copper atom replacing nickel at the Σ3 [1-10](112) symmetric tilt grain boundary in NiAl of CsCl type, one segregated atom for every 0.80 nm² of boundary
functional: r2SCAN
remark: not checked against measurements
segregation energy from a substitutional site in bulk NiAl (negative if bound) (most stable site): -0.15 eV